Calculated properties

Crystal & Space group & Case & Method & Remark & Isotropic ²⁷Al HFCC [MHz] & ²⁷Al dipolar hyperfine coupling b (A∥ = a_iso + 2b) [MHz] \\
\hline
wurtzite AlN & P63mc & Au on Al's site, charge 0, spin 1, about C1 symmetry, nucleus: Al with 4 N at 1.86 to 1.89 Å, 3.25 Å from the atom with the most spin & hybrid DFT (HSE06) & the isotropic part lacks core polarization & -8.01 & 0.26 \\